Simulation summary

Task: estimate the r²SCAN result for an O atom (bonded to 3 In and 1 Zn; 2.92 Å from the defect) at interstitial H (charge -1; as H on metal; nearest metals In at 1.8 Å, In at 2.1 Å, Zn at 2.9 Å, In at 3.4 Å and In at 3.5 Å) in low-density non-crystalline InGaZnO4 (mass density 5.53 g/cm³) (remark: not checked against measurements; a learned potential made the glass; usually not the lowest form at this charge; without the cell's charged background, about 0.2 eV higher per unit of positive charge; with the core hole its sign may differ).
Answer: initial-state O 1s binding-energy shift (relative to its element's mean in the defect-free film) 0.27 eV and initial-state O 1s binding-energy shift (relative to the same atom without the defect) -0.13 eV